compound  space group  system  theory  remark  result
Ni₃Si  #221  V_Ni–B complex, B coordinated by 8 Ni and 4 Si, vacancy formation energy included, B from B₂H₆ releasing H₂, removed Ni referenced to elemental Ni  r2SCAN+rVV10 on rescaled r2SCAN geometries  not checked against measurements  energy of solution ΔE_sol (ZPE not included) 1.07 eV; zero-point-corrected dissolution energy (zero-point term from r²SCAN) 0.67 eV
tetragonal AlPt₃  #127  -  optB88-vdW//rev-vdW-DF2  -  heat of formation at 298 K from harmonic phonons -0.702 eV/atom